At the r2SCAN+rVV10 level, cobalt(0001) (P63/mmc)/gallium phosphide (111)B (F-43m) (remark: this method failed a lab check: work of separation) shows an ideal work of separation (W_sep) of 2.90 J m-2.

At the r2SCAN+rVV10 level, niobium monoboride (001) (Cmcm)/Mg4Ta2O9(0001) (P-3c1) (remark: this method failed a lab check: work of separation) shows an ideal work of separation (W_sep) of 1.68 J m-2.

At the r2SCAN+rVV10 level, lithium(110) (Im-3m)/pentatitanium trisilicide (0001) (P63/mcm), coincidence cell 4 shows an ideal work of separation (W_sep) of 1.88 J m-2, a shortest distance across the interface of 2.55 Å and a V_CPD of 0.330 eV.

According to r2SCAN+rVV10, arsenic pentoxide (101) (P212121)/alumina(0001) (R-3c) has an ideal work of separation (W_sep) of 1.62 J m-2, a shortest distance across the interface of 1.75 Å and an interface dipole of 0.808 eV.

According to r2SCAN+rVV10, Fm-3m Ag(111) on P3121 AlAsO4(0001) (remark: this method failed a lab check: work of separation) has an ideal work of separation (W_sep) of 0.656 J m-2.

At the r2SCAN+rVV10 level, barium hexafluorogermanate (01-12) (R-3m)/magnesium niobate (110) (Pbcn), coincidence cell 2 shows an ideal work of separation (W_sep) of 0.744 J m-2, a shortest distance across the interface of 2.10 Å and an interface dipole of -0.127 eV.

At the r2SCAN+rVV10 level, silver(110) (Fm-3m)/Sr3SiO(100) (Pnma) (remark: this method failed a lab check: work of separation) shows an ideal work of separation (W_sep) of 1.49 J m-2.

At the r2SCAN+rVV10 level, holmium arsenide (100) (Fm-3m)/calcium carbonate (10-14) (R-3c) (remark: this method failed a lab check: work of separation) shows an ideal work of separation (W_sep) of 0.707 J m-2.